Computed values

With PBEsol, we obtain for Zn₃Cu (P6₃/mmc, No. 194) a phonon-limited temperature coefficient of resistivity α (300 K) of 0.36 % per K.